| Compound | Space group | Method | Volume [A^3/atom] |
|---|---|---|---|
| PbSiCSn | R3m, #160 | rVV10 | 20.7 |